First-principles data

MgHfO3 (magnesium hafnate) (R-3)
functional: DFT (r2SCAN)
vibrational free energy (50 K): 68 meV/atom
vibrational free energy (100 K): 66 meV/atom
vibrational free energy (200 K): 59 meV/atom
vibrational free energy (298 K): 44 meV/atom
vibrational free energy (600 K): -38 meV/atom
vibrational free energy (1000 K): -201 meV/atom